First-principles data

Within RPBE//r2SCAN+rVV10, the reaction AlI* + F* + HI(g) → AlI2* + HF(g) at a top Al atom (originally bonded to 3 F and 3 O) on fluorinated alpha-Al2O3(0001), 10.2 F/nm² (restructured surface, 1.37 nm² supercell) (remark: not checked against measurements; a state may be metastable; the starting site has a lower form; the surface has many rebuilt forms, and lower ones may exist) is found to have a reaction energy of the ligand's uptake of 0.45 eV.

The reaction Al* + CO(g) → Al(CO)* at the added Al atom (originally bonded to 5 F) on α-AlF3(01-12) plus one AlF3 unit (1.92 nm² slab cell) was studied in RPBE//r2SCAN+rVV10 (remark: not checked against measurements; a state may be metastable), where its reaction energy of the ligand's uptake equals 0.03 eV.